Calculated properties

Within r²SCAN, a (210)-oriented surface of magnesium tungsten nitride MgW2N4 [Pnnm] is found to have an E_vac − EF of 5.62 eV.

Within r2SCAN+rVV10, zinc-blende BePo [F-43m] is found to have a mean atomic volume of 25.0 Å^3/atom.

K2La8O8Te5 [I4/mmm] was studied in r²SCAN, where its ρ equals 5.91 g/cm^3, its ΔE vs. competing phases equals 39 meV per atom and its cohesive energy Ec equals 5.92 eV per atom.

Bi3AsO6 [P-1] was studied in r²SCAN, where its shear modulus μ equals 25 GPa and its elastic modulus (E) equals 64 GPa.